Simulation summary

Within LAK with a full core hole on r2SCAN geometries, an O atom (neighbours Ga at 1.86 Å (which has 4 O), Ga at 1.87 Å (5 O), Ga at 1.87 Å (5 O)) in a-GaZnO (Ga:Zn = 5:1) (defect-free, melt-quenched sample 1, broadened by 1 eV, energy scale aligned to the experimental peak of ZnO) (remark: such values missed their lab check; a learned potential made the glass) is found to have an O K-edge onset energy (σ = 0.25 Mb) of 533.38 eV, an E<sub>centroid</sub> (O K-edge XAS, 528–548 eV) of 538.84 eV, an O K-edge XAS peak position (1st of 3 peaks) of 535.5 eV, an absorption peak position E<sub>peak</sub> at the O K edge (peak 2 of 3) of 538.2 eV and a position of the 3rd of 3 oxygen K-edge X-ray absorption peaks of 545.0 eV. Within r2SCAN with half a core hole, an O atom (neighbours Ga at 2.04 Å (which has 5 O), In at 2.13 Å (5 O), Ga at 2.17 Å (5 O), In at 2.18 Å (5 O)) in amorphous In-Ga-Zn oxide (In:Ga:Zn = 2:3:1) (defect-free, quenched sample 6, rearranged to a lower form, 1 eV broadening, energy scale calibrated to ZnO's measured peak) (remark: such values missed their lab check; a learned potential made the glass) is found to have an O K-edge onset energy (σ = 0.25 Mb) of 531.85 eV, an E<sub>centroid</sub> (O K-edge XAS, 528–548 eV) of 538.87 eV, an O K-edge XAS peak position (1st of 2 peaks) of 533.7 eV and an absorption peak position E<sub>peak</sub> at the O K edge (peak 2 of 2) of 539.4 eV. Within r2SCAN with half a core hole, an O atom (neighbours Ga at 1.84 Å (which has 4 O), Zn at 1.93 Å (4 O), In at 2.15 Å (5 O)) in In-Ga-Zn oxide (amorphous, 1:3:2 metal atomic ratio) (defect-free, melt-quenched sample 6, broadened by 1 eV, energy scale aligned to the experimental peak of ZnO) (remark: such values missed their lab check; a learned potential made the glass) is found to have an O K-edge onset energy (σ = 0.25 Mb) of 531.72 eV, an E<sub>centroid</sub> (O K-edge XAS, 528–548 eV) of 538.74 eV, an O K-edge XAS peak position (1st of 3 peaks) of 535.2 eV, an absorption peak position E<sub>peak</sub> at the O K edge (peak 2 of 3) of 540.8 eV and a position of the 3rd of 3 oxygen K-edge X-ray absorption peaks of 545.3 eV. An O atom (neighbours Zn at 1.98 Å (which has 4 O), Zn at 1.99 Å (4 O), Zn at 2.01 Å (4 O), In at 2.18 Å (3 O); 1.54 Å from the defect) at an O vacancy (charge 0; the missing O was bonded to 1 In, 1 Ga and 2 Zn; nearest metals In at 1.6 Å, Ga at 1.9 Å, Zn at 2.1 Å, Zn at 2.1 Å and Zn at 3.5 Å) in amorphous In-Ga-Zn oxide (In:Ga:Zn = 1:3:6) (1 eV broadening, energy scale calibrated to ZnO's measured peak) was studied in r2SCAN with a full core hole (remark: such values missed their lab check; a learned potential made the glass), where its O K-edge onset energy (σ = 0.25 Mb) equals 531.85 eV, its E<sub>centroid</sub> (O K-edge XAS, 528–548 eV) equals 538.53 eV, its O K-edge XAS peak position (1st of 3 peaks) equals 535.0 eV, its absorption peak position E<sub>peak</sub> at the O K edge (peak 2 of 3) equals 541.9 eV and its position of the 3rd of 3 oxygen K-edge X-ray absorption peaks equals 544.7 eV. An O atom (neighbours Zn at 1.90 Å (which has 4 O), In at 2.05 Å (5 O), In at 2.08 Å (6 O)) in In-Ga-Zn oxide (amorphous, 3:1:2 metal atomic ratio) (defect-free, melt-quenched sample 7, broadened by 1 eV, energy scale aligned to the experimental peak of ZnO) was studied in r2SCAN with a full core hole (remark: such values missed their lab check; a learned potential made the glass), where its O K-edge onset energy (σ = 0.25 Mb) equals 531.13 eV, its E<sub>centroid</sub> (O K-edge XAS, 528–548 eV) equals 538.33 eV, its O K-edge XAS peak position (1st of 3 peaks) equals 535.3 eV, its absorption peak position E<sub>peak</sub> at the O K edge (peak 2 of 3) equals 537.1 eV and its position of the 3rd of 3 oxygen K-edge X-ray absorption peaks equals 543.6 eV. An O atom (neighbours In at 2.03 Å (which has 7 O), In at 2.07 Å (6 O), In at 2.07 Å (6 O)) in In-Ga-Zn oxide (amorphous, 3:2:1 metal atomic ratio) (defect-free, melt-quenched sample 4, broadened by 1 eV, energy scale aligned to the experimental peak of ZnO) was studied in LAK with a full core hole on r2SCAN geometries (remark: such values missed their lab check; a learned potential made the glass), where its O K-edge onset energy (σ = 0.25 Mb) equals 531.32 eV, its E<sub>centroid</sub> (O K-edge XAS, 528–548 eV) equals 538.44 eV, its O K-edge XAS peak position (1st of 3 peaks) equals 532.9 eV, its absorption peak position E<sub>peak</sub> at the O K edge (peak 2 of 3) equals 539.2 eV and its position of the 3rd of 3 oxygen K-edge X-ray absorption peaks equals 544.5 eV. Within LAK with a full core hole on r2SCAN geometries, an O atom (of a hydroxyl; neighbours In at 2.16 Å (which has 5 O), In at 2.36 Å (6 O); H at 0.976 Å; 0.98 Å from the defect) at interstitial H (charge +1; as a hydroxyl; nearest metals In at 2.6 Å, In at 2.6 Å, In at 3.0 Å, In at 3.4 Å and In at 3.4 Å) in a-InGaO (In:Ga = 1:1) (1 eV broadening applied, energy calibrant: measured ZnO peak) (remark: such values missed their lab check; a learned potential made the glass) is found to have an O K-edge onset energy (σ = 0.25 Mb) of 533.02 eV, an E<sub>centroid</sub> (O K-edge XAS, 528–548 eV) of 538.66 eV and an O K-edge absorption peak energy (single peak) of 535.4 eV. An O atom (neighbours Zn at 2.00 Å (which has 4 O), In at 2.12 Å (5 O), In at 2.17 Å (5 O), In at 2.42 Å (6 O); 2.68 Å from the defect) at an O vacancy (charge +2; the missing O was bonded to 2 In and 2 Zn; nearest metals Zn at 2.2 Å, Zn at 2.7 Å, In at 2.8 Å, In at 3.0 Å and Zn at 3.1 Å) in a-InZnO (In:Zn = 1:2) (1 eV broadening applied, energy calibrant: measured ZnO peak) was studied in LAK with a full core hole on r2SCAN geometries (remark: such values missed their lab check; a learned potential made the glass), where its O K-edge onset energy (σ = 0.25 Mb) equals 530.92 eV, its E<sub>centroid</sub> (O K-edge XAS, 528–548 eV) equals 538.39 eV, its O K-edge XAS peak position (1st of 3 peaks) equals 532.2 eV, its absorption peak position E<sub>peak</sub> at the O K edge (peak 2 of 3) equals 535.4 eV and its position of the 3rd of 3 oxygen K-edge X-ray absorption peaks equals 539.7 eV. Within LAK with a full core hole on r2SCAN geometries, an O atom (neighbours Ga at 1.85 Å (which has 4 O), Zn at 1.94 Å (4 O), Zn at 1.99 Å (4 O); 2.36 Å from the defect) at an O vacancy (charge +2; the missing O was bonded to 1 Ga and 2 Zn; nearest metals Zn at 2.0 Å, Zn at 2.7 Å, Ga at 2.7 Å, Zn at 2.8 Å and Zn at 3.0 Å) in a-GaZnO (Ga:Zn = 1:5) (1 eV broadening applied, energy calibrant: measured ZnO peak) (remark: such values missed their lab check; a learned potential made the glass; includes a lasting rearrangement of the glass) is found to have an O K-edge onset energy (σ = 0.25 Mb) of 531.51 eV, an E<sub>centroid</sub> (O K-edge XAS, 528–548 eV) of 538.68 eV, an O K-edge XAS peak position (1st of 4 peaks) of 534.5 eV, an absorption peak position E<sub>peak</sub> at the O K edge (peak 2 of 4) of 536.6 eV, a position of the 3rd of 4 oxygen K-edge X-ray absorption peaks of 538.6 eV and an energy of the 4th of 4 peaks in the oxygen K-edge X-ray absorption spectrum of 540.9 eV. Within r2SCAN with a full core hole, an O atom (of a hydroxyl; neighbours In at 2.09 Å (which has 5 O), In at 2.28 Å (6 O), In at 2.41 Å (6 O); H at 0.972 Å; 0.97 Å from the defect) at interstitial H (charge +1; as a hydroxyl; nearest metals In at 2.5 Å, In at 2.5 Å, In at 2.8 Å, In at 3.0 Å and In at 3.3 Å) in In-Ga-Zn oxide (amorphous, 4:1:1 metal atomic ratio) (1 eV broadening applied, energy calibrant: measured ZnO peak) (remark: such values missed their lab check; a learned potential made the glass) is found to have an O K-edge onset energy (σ = 0.25 Mb) of 533.14 eV, an E<sub>centroid</sub> (O K-edge XAS, 528–548 eV) of 539.33 eV, an O K-edge XAS peak position (1st of 3 peaks) of 535.7 eV, an absorption peak position E<sub>peak</sub> at the O K edge (peak 2 of 3) of 538.0 eV and a position of the 3rd of 3 oxygen K-edge X-ray absorption peaks of 540.7 eV. An O atom (neighbours Ga at 1.85 Å (which has 4 O), Ga at 1.93 Å (5 O), Ga at 1.93 Å (5 O); 3.09 Å from the defect) at an O vacancy (charge 0; the missing O was bonded to 3 Ga; nearest metals Ga at 1.6 Å, Ga at 1.7 Å, Ga at 2.3 Å, Ga at 2.9 Å and Ga at 3.1 Å) in a-InGaO (In:Ga = 1:2) (1 eV broadening applied, energy calibrant: measured ZnO peak) was studied in r2SCAN with a full core hole (remark: such values missed their lab check; a learned potential made the glass), where its O K-edge onset energy (σ = 0.25 Mb) equals 532.31 eV, its E<sub>centroid</sub> (O K-edge XAS, 528–548 eV) equals 539.08 eV, its O K-edge XAS peak position (1st of 3 peaks) equals 534.7 eV, its absorption peak position E<sub>peak</sub> at the O K edge (peak 2 of 3) equals 541.6 eV and its position of the 3rd of 3 oxygen K-edge X-ray absorption peaks equals 545.7 eV. Within r2SCAN with half a core hole, an O atom (of a hydroxyl; neighbours Zn at 1.98 Å (which has 4 O), In at 2.15 Å (5 O), In at 2.49 Å (6 O); H at 1.020 Å; 1.02 Å from the defect) at interstitial H (charge +1; as a hydroxyl; nearest metals Zn at 2.3 Å, Ga at 2.5 Å, In at 2.6 Å, Zn at 2.8 Å and In at 2.9 Å) in low-density non-crystalline InGaZnO<sub>4</sub> (mass density 5.53 g/cm³) (1 eV broadening applied, energy calibrant: measured ZnO peak) (remark: such values missed their lab check; a learned potential made the glass) is found to have an O K-edge onset energy (σ = 0.25 Mb) of 533.19 eV, an E<sub>centroid</sub> (O K-edge XAS, 528–548 eV) of 540.10 eV, an O K-edge XAS peak position (1st of 3 peaks) of 534.7 eV, an absorption peak position E<sub>peak</sub> at the O K edge (peak 2 of 3) of 537.0 eV and a position of the 3rd of 3 oxygen K-edge X-ray absorption peaks of 541.8 eV. An O atom (neighbours Zn at 2.00 Å (which has 4 O), Zn at 2.00 Å (5 O), In at 2.08 Å (5 O), Ga at 2.15 Å (5 O)) in In-Ga-Zn oxide (amorphous, 1:1:4 metal atomic ratio) (defect-free, melt-quenched sample 6, broadened by 1 eV, energy scale aligned to the experimental peak of ZnO) was studied in r2SCAN with half a core hole (remark: such values missed their lab check; a learned potential made the glass), where its O K-edge onset energy (σ = 0.25 Mb) equals 531.54 eV, its E<sub>centroid</sub> (O K-edge XAS, 528–548 eV) equals 538.83 eV, its O K-edge XAS peak position (1st of 3 peaks) equals 535.1 eV, its absorption peak position E<sub>peak</sub> at the O K edge (peak 2 of 3) equals 539.9 eV and its position of the 3rd of 3 oxygen K-edge X-ray absorption peaks equals 545.9 eV. Within r2SCAN with a full core hole, an O atom (neighbours Ga at 1.91 Å (which has 4 O), In at 2.11 Å (5 O), In at 2.17 Å (6 O), Ga at 2.19 Å (5 O)) in a-InGaO (In:Ga = 2:1) (defect-free, melt-quenched sample 1, broadened by 1 eV, energy scale aligned to the experimental peak of ZnO) (remark: such values missed their lab check; a learned potential made the glass) is found to have an O K-edge onset energy (σ = 0.25 Mb) of 532.04 eV, an E<sub>centroid</sub> (O K-edge XAS, 528–548 eV) of 538.74 eV, an O K-edge XAS peak position (1st of 3 peaks) of 533.7 eV, an absorption peak position E<sub>peak</sub> at the O K edge (peak 2 of 3) of 539.0 eV and a position of the 3rd of 3 oxygen K-edge X-ray absorption peaks of 545.0 eV. An O atom (neighbours In at 2.18 Å (which has 6 O), In at 2.18 Å (6 O), In at 2.39 Å (6 O), In at 2.50 Å (6 O)) in a-InZnO (In:Zn = 5:1) (defect-free, melt-quenched sample 2, broadened by 1 eV, energy scale aligned to the experimental peak of ZnO) was studied in LAK with a full core hole on r2SCAN geometries (remark: such values missed their lab check; a learned potential made the glass), where its O K-edge onset energy (σ = 0.25 Mb) equals 531.21 eV, its E<sub>centroid</sub> (O K-edge XAS, 528–548 eV) equals 537.56 eV, its O K-edge XAS peak position (1st of 3 peaks) equals 533.2 eV, its absorption peak position E<sub>peak</sub> at the O K edge (peak 2 of 3) equals 536.3 eV and its position of the 3rd of 3 oxygen K-edge X-ray absorption peaks equals 539.3 eV. Within r2SCAN with a full core hole, an O atom (neighbours Zn at 1.88 Å (which has 4 O), Zn at 1.94 Å (5 O), Zn at 1.98 Å (4 O), Zn at 2.01 Å (4 O)) in amorphous In-Zn oxide (In:Zn = 1:5) (defect-free, quenched sample 4, 1 eV broadening, energy scale calibrated to ZnO's measured peak) (remark: such values missed their lab check; a learned potential made the glass) is found to have an O K-edge onset energy (σ = 0.25 Mb) of 532.05 eV, an E<sub>centroid</sub> (O K-edge XAS, 528–548 eV) of 538.89 eV, an O K-edge XAS peak position (1st of 4 peaks) of 533.7 eV, an absorption peak position E<sub>peak</sub> at the O K edge (peak 2 of 4) of 537.4 eV, a position of the 3rd of 4 oxygen K-edge X-ray absorption peaks of 540.2 eV and an energy of the 4th of 4 peaks in the oxygen K-edge X-ray absorption spectrum of 545.1 eV. An O atom (neighbours Ga at 1.82 Å (which has 4 O), Ga at 1.86 Å (4 O), In at 2.18 Å (5 O)) in amorphous In-Ga-Zn oxide (In:Ga:Zn = 1:2:1) (defect-free, quenched sample 5, 1 eV broadening, energy scale calibrated to ZnO's measured peak) was studied in r2SCAN with a full core hole (remark: such values missed their lab check; a learned potential made the glass), where its O K-edge onset energy (σ = 0.25 Mb) equals 532.79 eV, its E<sub>centroid</sub> (O K-edge XAS, 528–548 eV) equals 538.57 eV, its O K-edge XAS peak position (1st of 2 peaks) equals 534.5 eV and its absorption peak position E<sub>peak</sub> at the O K edge (peak 2 of 2) equals 541.6 eV. An O atom (of a hydroxyl; neighbours Ga at 1.98 Å (which has 5 O), Zn at 1.98 Å (4 O), Zn at 2.00 Å (4 O); H at 1.019 Å; 1.02 Å from the defect) at interstitial H (charge +1; as a hydroxyl; nearest metals Zn at 2.3 Å, Ga at 2.3 Å, Zn at 2.4 Å, Ga at 2.6 Å and Ga at 2.6 Å) in a-GaZnO (Ga:Zn = 1:1) (1 eV broadening applied, energy calibrant: measured ZnO peak) was studied in LAK with a full core hole on r2SCAN geometries (remark: such values missed their lab check; a learned potential made the glass), where its O K-edge onset energy (σ = 0.25 Mb) equals 534.03 eV, its E<sub>centroid</sub> (O K-edge XAS, 528–548 eV) equals 540.05 eV and its O K-edge absorption peak energy (single peak) equals 538.7 eV. Within r2SCAN with a full core hole, an O atom (of a hydroxyl; neighbours Ga at 1.87 Å (which has 5 O), Ga at 1.98 Å (5 O); H at 0.964 Å; 0.96 Å from the defect) at interstitial H (charge +1; as a hydroxyl; nearest metals Ga at 2.5 Å, Ga at 2.5 Å, Ga at 2.8 Å, Ga at 2.8 Å and In at 3.0 Å) in In-Ga-Zn oxide (amorphous, 1:4:1 metal atomic ratio) (1 eV broadening applied, energy calibrant: measured ZnO peak) (remark: such values missed their lab check; a learned potential made the glass) is found to have an O K-edge onset energy (σ = 0.25 Mb) of 533.87 eV, an E<sub>centroid</sub> (O K-edge XAS, 528–548 eV) of 539.42 eV, an O K-edge XAS peak position (1st of 2 peaks) of 536.5 eV and an absorption peak position E<sub>peak</sub> at the O K edge (peak 2 of 2) of 541.9 eV. An O atom (neighbours Zn at 2.05 Å (which has 4 O), In at 2.08 Å (4 O), In at 2.10 Å (6 O), In at 2.17 Å (5 O); 2.25 Å from the defect) at an O vacancy (charge +2; the missing O was bonded to 1 In and 3 Zn; nearest metals Zn at 1.9 Å, Zn at 2.4 Å, Zn at 2.4 Å, In at 2.6 Å and Zn at 3.1 Å) in In-Ga-Zn oxide (amorphous, 2:1:2 metal atomic ratio) (1 eV broadening applied, energy calibrant: measured ZnO peak) was studied in r2SCAN with a full core hole (remark: such values missed their lab check; a learned potential made the glass), where its O K-edge onset energy (σ = 0.25 Mb) equals 531.73 eV, its E<sub>centroid</sub> (O K-edge XAS, 528–548 eV) equals 538.57 eV, its O K-edge XAS peak position (1st of 2 peaks) equals 533.9 eV and its absorption peak position E<sub>peak</sub> at the O K edge (peak 2 of 2) equals 538.3 eV. An O atom (neighbours In at 2.12 Å (which has 5 O), In at 2.16 Å (6 O), In at 2.18 Å (5 O), In at 2.24 Å (5 O)) in amorphous In-Zn oxide (In:Zn = 2:1) (defect-free, quenched sample 2, 1 eV broadening, energy scale calibrated to ZnO's measured peak) was studied in r2SCAN with a full core hole (remark: such values missed their lab check; a learned potential made the glass), where its O K-edge onset energy (σ = 0.25 Mb) equals 531.81 eV, its E<sub>centroid</sub> (O K-edge XAS, 528–548 eV) equals 538.35 eV, its O K-edge XAS peak position (1st of 3 peaks) equals 533.4 eV, its absorption peak position E<sub>peak</sub> at the O K edge (peak 2 of 3) equals 539.1 eV and its position of the 3rd of 3 oxygen K-edge X-ray absorption peaks equals 541.7 eV. Within r2SCAN with half a core hole, an O atom (neighbours Zn at 1.84 Å (which has 4 O), Ga at 1.87 Å (4 O), In at 2.16 Å (6 O); 2.16 Å from the defect) at an O vacancy (charge +2; the missing O was bonded to 1 In, 1 Ga and 1 Zn; nearest metals In at 2.1 Å, Ga at 2.1 Å, Zn at 2.4 Å, In at 3.2 Å and Ga at 3.3 Å) in amorphous In-Ga-Zn oxide (In:Ga:Zn = 3:1:1) (1 eV broadening, energy scale calibrated to ZnO's measured peak) (remark: such values missed their lab check; a learned potential made the glass) is found to have an O K-edge onset energy (σ = 0.25 Mb) of 531.75 eV, an E<sub>centroid</sub> (O K-edge XAS, 528–548 eV) of 538.98 eV, an O K-edge XAS peak position (1st of 4 peaks) of 533.4 eV, an absorption peak position E<sub>peak</sub> at the O K edge (peak 2 of 4) of 535.0 eV, a position of the 3rd of 4 oxygen K-edge X-ray absorption peaks of 536.5 eV and an energy of the 4th of 4 peaks in the oxygen K-edge X-ray absorption spectrum of 543.8 eV. Within r2SCAN with half a core hole, an O atom (of a hydroxyl; neighbours Zn at 2.04 Å (which has 4 O), Zn at 2.07 Å (4 O), In at 2.31 Å (6 O); H at 1.005 Å; 1.01 Å from the defect) at interstitial H (charge +1; as a hydroxyl; nearest metals Zn at 2.2 Å, Zn at 2.5 Å, In at 2.7 Å, In at 2.8 Å and Zn at 2.8 Å) in amorphous In-Zn oxide (In:Zn = 1:3) (1 eV broadening, energy scale calibrated to ZnO's measured peak) (remark: such values missed their lab check; a learned potential made the glass) is found to have an O K-edge onset energy (σ = 0.25 Mb) of 533.07 eV, an E<sub>centroid</sub> (O K-edge XAS, 528–548 eV) of 539.89 eV and an O K-edge absorption peak energy (single peak) of 540.6 eV. An O atom (neighbours Ga at 1.91 Å (which has 4 O), Ga at 2.00 Å (5 O), In at 2.18 Å (5 O), In at 2.33 Å (6 O)) in a-InGaO (In:Ga = 1:5) (defect-free, melt-quenched sample 5, broadened by 1 eV, energy scale aligned to the experimental peak of ZnO) was studied in r2SCAN with half a core hole (remark: such values missed their lab check; a learned potential made the glass), where its O K-edge onset energy (σ = 0.25 Mb) equals 532.60 eV, its E<sub>centroid</sub> (O K-edge XAS, 528–548 eV) equals 538.73 eV, its O K-edge XAS peak position (1st of 4 peaks) equals 534.4 eV, its absorption peak position E<sub>peak</sub> at the O K edge (peak 2 of 4) equals 537.8 eV, its position of the 3rd of 4 oxygen K-edge X-ray absorption peaks equals 539.2 eV and its energy of the 4th of 4 peaks in the oxygen K-edge X-ray absorption spectrum equals 542.8 eV. Within r2SCAN with half a core hole, an O atom (neighbours In at 2.05 Å (which has 6 O), In at 2.05 Å (5 O), In at 2.15 Å (6 O)) in am-In<sub>2</sub>O<sub>3</sub> (defect-free, melt-quenched sample 6, broadened by 1 eV, energy scale aligned to the experimental peak of ZnO) (remark: such values missed their lab check; a learned potential made the glass) is found to have an O K-edge onset energy (σ = 0.25 Mb) of 531.01 eV, an E<sub>centroid</sub> (O K-edge XAS, 528–548 eV) of 538.51 eV, an O K-edge XAS peak position (1st of 3 peaks) of 533.3 eV, an absorption peak position E<sub>peak</sub> at the O K edge (peak 2 of 3) of 537.4 eV and a position of the 3rd of 3 oxygen K-edge X-ray absorption peaks of 538.8 eV. An O atom (neighbours Ga at 1.83 Å (which has 4 O), Ga at 1.87 Å (4 O), Zn at 2.03 Å (4 O)) in a-GaZnO (Ga:Zn = 1:2) (defect-free, melt-quenched sample 6, broadened by 1 eV, energy scale aligned to the experimental peak of ZnO) was studied in r2SCAN with a full core hole (remark: such values missed their lab check; a learned potential made the glass), where its O K-edge onset energy (σ = 0.25 Mb) equals 532.61 eV, its E<sub>centroid</sub> (O K-edge XAS, 528–548 eV) equals 538.45 eV, its O K-edge XAS peak position (1st of 3 peaks) equals 535.0 eV, its absorption peak position E<sub>peak</sub> at the O K edge (peak 2 of 3) equals 538.6 eV and its position of the 3rd of 3 oxygen K-edge X-ray absorption peaks equals 544.1 eV. An O atom (neighbours In at 2.09 Å (which has 5 O), In at 2.11 Å (6 O), In at 2.18 Å (5 O)) in amorphous In-Ga-Zn oxide (In:Ga:Zn = 1:1:2) (defect-free, quenched sample 7, rearranged to a lower form, 1 eV broadening, energy scale calibrated to ZnO's measured peak) was studied in LAK with a full core hole on r2SCAN geometries (remark: such values missed their lab check; a learned potential made the glass), where its O K-edge onset energy (σ = 0.25 Mb) equals 530.93 eV, its E<sub>centroid</sub> (O K-edge XAS, 528–548 eV) equals 538.20 eV, its O K-edge XAS peak position (1st of 4 peaks) equals 532.4 eV, its absorption peak position E<sub>peak</sub> at the O K edge (peak 2 of 4) equals 536.2 eV, its position of the 3rd of 4 oxygen K-edge X-ray absorption peaks equals 539.7 eV and its energy of the 4th of 4 peaks in the oxygen K-edge X-ray absorption spectrum equals 541.4 eV. An O atom (neighbours Zn at 1.90 Å (which has 3 O), In at 2.05 Å (5 O), Zn at 2.09 Å (4 O)) in In-Ga-Zn oxide (amorphous, 2:2:1 metal atomic ratio) (defect-free, melt-quenched sample 7, broadened by 1 eV, energy scale aligned to the experimental peak of ZnO) was studied in LAK with a full core hole on r2SCAN geometries (remark: such values missed their lab check; a learned potential made the glass), where its O K-edge onset energy (σ = 0.25 Mb) equals 530.94 eV, its E<sub>centroid</sub> (O K-edge XAS, 528–548 eV) equals 538.24 eV, its O K-edge XAS peak position (1st of 4 peaks) equals 532.8 eV, its absorption peak position E<sub>peak</sub> at the O K edge (peak 2 of 4) equals 536.5 eV, its position of the 3rd of 4 oxygen K-edge X-ray absorption peaks equals 539.0 eV and its energy of the 4th of 4 peaks in the oxygen K-edge X-ray absorption spectrum equals 545.4 eV. An O atom (neighbours Ga at 1.90 Å (which has 4 O), In at 2.15 Å (5 O), In at 2.17 Å (5 O)) in In-Ga-Zn oxide (amorphous, 10:1:1 metal atomic ratio) (defect-free, melt-quenched sample 7, broadened by 1 eV, energy scale aligned to the experimental peak of ZnO) was studied in r2SCAN with a full core hole (remark: such values missed their lab check; a learned potential made the glass), where its O K-edge onset energy (σ = 0.25 Mb) equals 531.48 eV, its E<sub>centroid</sub> (O K-edge XAS, 528–548 eV) equals 538.28 eV, its O K-edge XAS peak position (1st of 3 peaks) equals 533.2 eV, its absorption peak position E<sub>peak</sub> at the O K edge (peak 2 of 3) equals 537.2 eV and its position of the 3rd of 3 oxygen K-edge X-ray absorption peaks equals 546.2 eV.